| crystal | case | functional | remark | result |
|---|---|---|---|---|
| loss of one F atom from adsorbed SiF₂I₂ to the surface, forming SiFI₂* and F*, on Si-terminated TiSi₂ (C54) (111) | - | harmonic transition-state theory on RPBE//rev-vdW-DF2 | a lower path, on which other bonds change too, may exist; only an estimate, as no saddle converged | 300 °C reverse rate constant per site at unit coverages, log10(k/s⁻¹) 0.0; log10 of the probability of reaction per surface impingement from the gas at 300 °C -15.8 |
| the reaction H2O* → OH* + H* on Ru(0001) precovered with 11.8 O per nm² | 1.02 nm² cell | harmonic transition-state theory on RPBE//rev-vdW-DF2 | - | 300 °C reverse rate constant per site at unit coverages, log10(k/s⁻¹) 9.9; log10 of the reactive sticking probability at 300 °C, assuming no blocking by the layer -10.5 |
| Al(CH₃)₂I(ads) → Al(CH₃)₂(ads) + I(ads) on Al-terminated Al₃Ti(110) | - | harmonic transition-state theory on rev-vdW-DF2 | this method missed its lab check on barriers; no saddle, as the path falls straight to the products; further bonds break past the saddle | 300 °C reverse rate constant per site at unit coverages, log10(k/s⁻¹) 11.1; log10 of the probability of reaction per surface impingement from the gas at 300 °C 0.0 |
| the reaction MoH2Cp2* + O* → MoH2(Cp)* + cyclo[CH(O)CHCHCHCH]* on Mo(110) | - | harmonic transition-state theory on optB88-vdW//rev-vdW-DF2 | the same calculation in rev-vdW-DF2 missed its lab check on barriers | 300 °C reverse rate constant per site at unit coverages, log10(k/s⁻¹) 2.4 |
| reaction Al(acac)(CH3)* → Al(acac)* + CH3* on Al/Co-terminated CoAl(110) | acac: acetylacetonate | harmonic transition-state theory on r²SCAN+rVV10//rev-vdW-DF2 | the same calculation in rev-vdW-DF2 missed its lab check on barriers; the slab's lower magnetic state isn't used | 300 °C reverse rate constant per site at unit coverages, log10(k/s⁻¹) 8.3 |
| the reaction SiHF2* → SiHF* + F* on Si-terminated hexagonal MoSi2(10-11) | - | harmonic transition-state theory on rev-vdW-DF2 | this method missed its lab check on barriers | 300 °C reverse rate constant per site at unit coverages, log10(k/s⁻¹) 10.6 |
| the reaction Al(C2H5)2* + TiI4* → Al(C2H5)2I* + TiI3* on Al-terminated γ-TiAl(110) | - | harmonic transition-state theory on optB88-vdW//rev-vdW-DF2 | the same calculation in rev-vdW-DF2 missed its lab check on barriers; the saddle has no imaginary mode on a rigid slab; the program warned about an electronic state; close to its periodic image, so may depend on the cell's size; a reactant or product has no intact minimum | 300 °C reverse rate constant per site at unit coverages, log10(k/s⁻¹) 12.6 |
| elementary step SiClI₃* + * → SiI₃* + Cl* on tetragonal WSi₂(112) with Si termination | - | harmonic transition-state theory on r²SCAN+rVV10//rev-vdW-DF2 | the same calculation in rev-vdW-DF2 missed its lab check on barriers | 300 °C reverse rate constant per site at unit coverages, log10(k/s⁻¹) -4.8; log10 of the probability of reaction per surface impingement from the gas at 300 °C -0.2 |
| reaction Ru(tmm)(CO)2* → Ru(tmm)(CO)* + CO* on Al-terminated RuAl(100) | tmm: trimethylenemethane | harmonic transition-state theory on rev-vdW-DF2 | this method missed its lab check on barriers; the barrier may be far too high, as the path may not begin at the reactant's lowest pose | 300 °C reverse rate constant per site at unit coverages, log10(k/s⁻¹) 8.4 |
| cleavage of adsorbed SiH₂OC(CF₃)(CHC(CF₃)(O)) into surface-bound hexafluoroacetylacetonate and SiH₂ on the (111) face of iridium | hfac: hexafluoroacetylacetonate | harmonic transition-state theory on r²SCAN+rVV10//rev-vdW-DF2 | the same calculation in rev-vdW-DF2 missed its lab check on barriers; further bonds break past the saddle | 300 °C reverse rate constant per site at unit coverages, log10(k/s⁻¹) 7.5 |
| dissociation of adsorbed Si₂Cl₆ into 2 adsorbed SiCl₃ on the Si-terminated Mo₅Si₃(110) surface | - | harmonic transition-state theory on RPBE//rev-vdW-DF2 | the path may rise further; a lower path, on which other bonds change too, may exist; only an estimate, as no saddle converged | 300 °C reverse rate constant per site at unit coverages, log10(k/s⁻¹) -5.9; log10 of the probability of reaction per surface impingement from the gas at 300 °C -19.7 |
| the reaction CH3CH(CH3)O* + N2H4* → CH3CH(CH3)OH* + NH2NH* on N/Ti-terminated TiN(100) | - | harmonic transition-state theory on rev-vdW-DF2 | this method missed its lab check on barriers | 300 °C reverse rate constant per site at unit coverages, log10(k/s⁻¹) 13.1 |